1. hydrogen-passivated Si(100)-2×1 surface with one H bonded to each dimer Si atom, reaction Si-H* + SiH2(NMe2)2 → Si-SiH2(NMe2)* + HNMe2 (ligand exchange on a hydrogen-ended surface), in-plane supercell area of 1.18 nm²: r2SCAN+rVV10 (remark: its k-points omit Γ, so the gap may be too wide) lowest unoccupied eigenvalue of the final-state slab (E_vac = 0, any gas-phase product removed) -3.30 eV
2. α-cristobalite SiO2(101) surface with 4.9 single silanol groups/nm², reaction O-GaCl2* + H2O → O-GaCl(OH)* + HCl (co-reactant's ligand exchange; following O-H* + GaCl3 → O-GaCl2* + HCl; the grafted Ga is bonded to one O and one OH of the surface), in-plane supercell area of 1.63 nm²: HSE06-D3(BJ)//r2SCAN+rVV10 lowest unoccupied eigenvalue of the final-state slab (E_vac = 0, any gas-phase product removed) -1.67 eV